DFT results

1. RhNbTa2 (space group Ama2): r²SCAN field gradient Vzz (Nb) 9.40 ×10²¹ V/m², field gradient's asymmetry (Nb) 0.13, quadrupole coupling size (Nb) 72.7 MHz, highest NQR line (Nb) 12.1 MHz, field gradient Vzz (Rh) -0.83 ×10²¹ V/m², field gradient's asymmetry (Rh) 0.30